Simulation summary

revTPSS predicts that WTeO₆ (space group P4mm) (remark: doubtful) has a hole effective mass (harmonic mean over directions) of 1.440 m₀.
revPBE gives LaYLu₂O₆ (space group Pm) (+2% uniaxial strain along [100], other dimensions held) a hole effective mass (harmonic mean over directions) of 1.093 m₀.